First-principles data

Task: estimate the r²SCAN result for AuScSi [No. 216].
Answer: density 7.69 g/cm³ and cohesive energy 4.76 eV/atom

Q: What does HSE06, as a correction to r²SCAN+rVV10 give for the (100) surface of PbF3 [Pmn21]?
A: The ionisation energy by HSE06 is 9.34 eV and the electron affinity by HSE06 at the most stable face is 6.20 eV.

Q: What does r²SCAN+U, scaled to measurement give for ZnMgPN₃ [No. 9]?
A: The energy of Mn²⁺'s emission from r2SCAN+U is 1.94 eV.

Q: What does r²SCAN give for ZnSrF₄ [No. 88]?
A: The energy of formation is -3.4 eV per atom.